Compound  Symmetry  Method  Remark  ΔEf [eV atom⁻¹]
Cd2Hg2S3Se  Pm, monoclinic  DFT (LDA)  doubtful: it includes the strain energy of another functional's geometry  -0.42
Sr2In6Ga  P-3m1, trigonal  MACE-MPA-0 (machine-learned potential)  -  -0.32
CaCu2As2  P4/nmm, tetragonal  DFT (r2SCAN)  -  -0.58
SiCl2F3I  Cmce, orthorhombic  r2SCAN+D3(BJ)  -  -1.99
BaPbGe2O6  Fm-3m, cubic  WC  -  -1.80
TaP2  P6/mmm  SCAN  -  0.36
NiSeTe  P213, cubic  hybrid DFT (HSE06)  doubtful: it includes the strain energy of another functional's geometry  -0.20
CsGaSe3  Cc, monoclinic  DFT (r2SCAN)  -  -0.94
SrPd2CdAl  I-4m2, tetragonal  DFT (r2SCAN)  -  -0.58
ordered Sc3Zr0.5Ti0.5  Pmm2, orthorhombic  DFT (r2SCAN)  -  0.02
MnAlGe  I4mm  WC  -  -0.24
YCuCoP2  I-4m2, tetragonal  hybrid DFT (HSE06)  doubtful: it includes the strain energy of another functional's geometry  -0.78
RuW3Ni2Cu2Al8  Fmmm  DFT-PBEsol  -  -0.22
Cu2CdGeTe4  I-4, tetragonal  DFT-PBEsol  -  0.00
Rb2K2MgP2  R-3m, rhombohedral  PBEsol+D3  -  -0.40
Ba3La6CoRu2  P-31m, trigonal  MACE-MPA-0 (machine-learned potential)  -  -0.14
RhCu7  P2/m, monoclinic  DFT-PBEsol  -  0.02
Zn4NiCuGa2  P4/mmm, tetragonal  MS1  doubtful: it includes the strain energy of another functional's geometry  -0.03
LuInAl2O6  P4/mmm, tetragonal  DFT (r2SCAN)  -  -2.75
TiMo3S2Se4Te2  P3m1, trigonal  PET-OMat-S (machine-learned potential)  doubtful: it includes the strain energy of another functional's geometry  -0.64
MnFePtNi  P4mm, tetragonal  rSCAN  not the ground state; doubtful: it includes the strain energy of another functional's geometry  -0.25
TiMoGe4  F222, orthorhombic  SevenNet-l3i5 (machine-learned potential)  -  -0.31
ZnAl2GeN4  Pm, monoclinic  MACE-MPA-0+D3(BJ) (machine-learned potential)  -  -0.90
Ni2AgCu2  I4mm, tetragonal  PET-OMat-S (machine-learned potential)  -  0.10
rhombohedral B13C2  -  DFT (r2SCAN)  -  -0.11
La3RuSn  Fmmm, orthorhombic  DFT-PBEsol  -  -0.44
GeSi11  P31m, trigonal  DFT (r2SCAN)  -  0.02
TiRhCoGe  R3m  DFT (r2SCAN)  doubtful: it includes the strain energy of another functional's geometry  -0.64
Ta2Re2S5Te3  P3m1, trigonal  MACE-MPA-0 (machine-learned potential)  doubtful: it includes the strain energy of another functional's geometry  -0.48
Ti2MnIr2PdMg2  P-4m2  DFT (r2SCAN)  -  -0.61
YRu  P63/mmc, hexagonal  PET-OMAD-S (machine-learned potential)  -  -0.17
SrRh2O6  P-31m, trigonal  DFT (r2SCAN)  doubtful  -1.32